Relaxed structures from a DFT study of F on O's site next to Mg on Al's site in Al2O3 (C2/m); on the O site with 3 Al at a mean 1.83 Å and the Al site with 6 O at a mean 1.93 Å

They can include metastable forms, forms that only their symmetry keeps from distorting, and reference structures, such as a clean host or a free molecule. Many lattices were held, and may come from another functional. Learned potentials proposed many of the starting structures, and made any amorphous part.

A supercell with the defect (75 Al, 1 F, 1 Mg and 113 O atoms, charge +1, net moment 1 μB), relaxed in HSE06:
190
Lattice="1.3533 11.64 -5.4554 -10.4556 5.82 -5.4297 3.1978 7.275 10.8979" pbc="T T T"
Al -8.44 17.46 -9.27
O -8.051 11.633 -7.567
O -8.033 14.55 -7.57
O -8.03 17.463 -7.567
Al -5.221 13.097 -7.054
Al -5.219 16.009 -7.051
O -4.294 11.636 -6.761
O -4.286 14.55 -6.769
Al -8.359 10.182 -6.427
Al -8.341 13.095 -6.436
Al -2.447 14.545 -6.448
Al -8.338 16.004 -6.434
O -6.52 10.183 -5.802
O -0.603 11.601 -5.846
O -6.514 13.095 -5.809
O -6.513 16.006 -5.804
O -6.504 18.919 -5.796
O -8.492 8.72 -5.072
O -2.595 10.18 -5.088
O -8.497 11.648 -5.073
O -2.592 13.091 -5.056
O -8.508 14.549 -5.068
O -2.647 16.004 -5.095
Al -0.746 12.993 -4.564
Al -0.754 10.151 -4.47
Al -6.666 5.822 -4.435
Al -6.663 8.731 -4.444
Al -6.671 11.64 -4.448
Al -6.68 14.549 -4.445
Al -6.67 17.462 -4.438
Al -6.661 20.371 -4.435
O -4.824 8.733 -4.122
O 1.088 10.183 -4.141
O -4.832 11.637 -4.119
O 1.063 13.119 -4.111
O -4.843 14.542 -4.116
O -4.834 17.473 -4.11
Al -3.92 16.005 -3.854
Al -3.891 7.276 -3.831
Al -3.887 10.186 -3.842
Al -3.908 13.091 -3.837
O -6.975 4.367 -3.304
O -6.976 7.281 -3.304
O -1.069 8.718 -3.332
O -6.986 10.188 -3.306
O -1.049 11.615 -3.344
O -6.987 13.094 -3.309
O -6.981 16.006 -3.309
O -6.981 18.919 -3.304
O -6.975 21.826 -3.307
O -1.042 14.427 -3.233
O -3.463 4.37 -2.115
O -3.51 7.293 -2.12
O -3.484 10.206 -2.135
O -3.448 13.122 -2.138
O -3.438 16.001 -2.15
O -3.46 18.904 -2.126
Al -0.668 5.834 -1.617
Al -6.572 7.284 -1.598
Al -0.643 8.738 -1.639
Al -6.567 10.2 -1.603
Al -0.666 11.631 -1.631
Al -6.575 13.103 -1.604
Al -6.581 16.006 -1.604
Al -6.571 18.91 -1.599
Al -6.566 21.813 -1.601
Al -0.634 14.526 -1.452
Al -0.63 17.479 -1.467
O 0.233 4.361 -1.294
O -5.641 5.829 -1.309
O 0.275 7.284 -1.323
O -5.64 8.743 -1.306
O 0.278 10.19 -1.335
O -5.625 11.656 -1.323
O 0.288 13.075 -1.309
O -5.629 14.557 -1.326
O 0.271 16.005 -1.349
O -5.629 17.453 -1.323
O -5.625 20.361 -1.318
Al -3.804 5.827 -0.982
Al -3.808 8.757 -1.012
Al -3.787 11.653 -0.992
Al 2.137 13.084 -0.987
Al -3.801 14.56 -0.985
Al -3.799 17.461 -0.989
Al -3.785 20.369 -0.989
O -1.969 2.778 -0.412
O -1.963 5.948 -0.379
O -1.95 8.777 -0.401
O -1.953 11.658 -0.372
O -7.853 10.194 -0.347
O -7.857 13.102 -0.349
O -1.972 14.558 -0.326
O -1.969 17.453 -0.339
O -3.929 7.282 0.406
O -3.941 10.195 0.367
O 1.96 11.645 0.363
O -3.946 13.1 0.368
O 1.953 14.559 0.364
O -3.952 16.007 0.368
O -3.946 18.911 0.374
O -3.94 21.821 0.37
Mg -2.054 4.353 0.86
Al -2.074 7.398 0.863
Al -2.109 10.222 0.991
Al -8.012 11.639 1.014
Al -2.123 13.101 1.023
Al -2.134 16.008 1.041
Al -2.125 18.924 1.017
O -0.288 7.263 1.342
O -6.174 8.737 1.34
O -0.271 10.192 1.314
O -6.171 11.64 1.332
O -0.273 13.107 1.32
O -6.173 14.547 1.329
O -0.275 16.001 1.308
O -6.178 17.46 1.33
O -0.277 18.901 1.309
O -6.172 20.371 1.331
O -0.2 4.363 1.409
Al 0.711 2.912 1.631
Al 0.701 5.826 1.629
Al -5.247 7.284 1.628
Al 0.66 8.734 1.611
Al -5.232 10.189 1.622
Al 0.666 11.647 1.609
Al -5.238 13.095 1.623
Al 0.674 14.553 1.626
Al -5.248 16.005 1.622
Al 0.668 17.454 1.616
Al -5.243 18.914 1.621
Al -5.23 21.824 1.618
O -2.401 8.737 2.107
O -2.424 11.649 2.139
O -2.434 17.463 2.148
O -2.422 20.373 2.136
O -2.437 14.552 2.154
F -2.452 5.901 2.27
O 1.087 2.897 3.343
O 1.081 5.838 3.34
O 1.065 8.736 3.316
O -4.82 10.179 3.327
O 1.063 11.643 3.316
O -4.832 13.09 3.33
O 1.066 14.549 3.327
O -4.854 16.007 3.331
O 1.059 17.445 3.316
O 1.029 20.349 3.314
Al -2.028 8.746 3.825
Al -2.023 11.646 3.851
Al -2.021 14.548 3.859
Al -2.032 17.457 3.855
O -1.077 7.295 4.122
O -1.088 10.19 4.124
O -6.979 11.625 4.137
O -1.083 13.096 4.133
O -6.98 14.53 4.148
O -1.088 16.005 4.13
Al 0.74 18.893 4.433
Al 0.794 4.368 4.457
Al 0.776 7.291 4.462
Al 0.755 10.191 4.453
Al -5.14 11.635 4.466
Al 0.757 13.091 4.459
Al -5.141 14.544 4.467
Al 0.753 15.995 4.46
O -3.307 8.724 5.087
O 2.59 10.184 5.075
O -3.314 11.643 5.096
O 2.594 13.091 5.077
O -3.313 14.547 5.097
O 2.595 15.995 5.074
O 0.598 5.817 5.814
O 0.601 8.727 5.815
O 0.604 11.638 5.818
O -5.307 13.099 5.835
O 0.602 14.547 5.82
Al 2.44 8.729 6.437
Al 2.437 11.636 6.441
Al 2.441 14.538 6.434
Al -3.463 10.192 6.457
O -1.622 10.188 6.779
O -1.624 13.093 6.785
Al -0.699 8.724 7.058
Al -0.682 11.641 7.073
O 2.129 7.271 7.57
O 2.136 10.178 7.571
O 2.132 13.093 7.575
Al 2.548 7.257 9.268
Al 2.534 10.159 9.275
